At the DFT-PBEsol level, yttrium substituting for titanium (Y_Ti) in L12 Pt3Ti (space group Pm-3m) (1 in 8) (remark: doubtful) shows a substitution energy of -0.64 eV. According to hybrid DFT (HSE06), sulfur substituting for oxygen (S_O) in Ti2Sr2AsSbOF2 (space group I4mm) (1 in 4) (remark: doubtful: the cell isn't fully relaxed) has a substitution energy of 2.89 eV. According to DFT-PBEsol, zirconium substituting for bismuth (Zr_Bi) in Bi6TeO12 (space group R-3) (1 in 12) has a substitution energy of -5.33 eV. At the MACE-MPA-0 (machine-learned potential) level, sulfur substituting for oxygen (S_O) (site 2 of 2) in MgCa2O3 (space group Immm) (1 in 15) shows a substitution energy of 3.45 eV.